Simulation summary

Ti3C in R-3c, cell parameters taken from Ti3O by DFT-PBEsol (remark: without LO-TO splitting) => highest-frequency Γ mode without LO–TO splitting 676 cm^-1